Calculated properties

amorphous InGaZnO₄ (a-InGaZnO₄), Zn atom (bonded to 4 O; 3.40 Å from the defect) at an O vacancy holding one H (charge +1; as H on metal; the missing O was bonded to 1 In and 2 Zn; nearest metals Zn at 2.0 Å, In at 2.1 Å, Zn at 2.3 Å, Ga at 2.8 Å and Ga at 3.0 Å)
functional: LAK on r²SCAN geometries
remark: such values missed their lab check; a learned potential made the glass
nuclear quadrupole coupling constant C_Q of ⁶⁷Zn: -16.7 MHz